DFT results

PBE predicts that MnZnO₂ (P3m1) (spins alternating (10-10) planes) (remark: doubtful: it includes the strain energy of another functional's geometry) has a ΔE vs. FM start of -176.1 meV per Mn atom.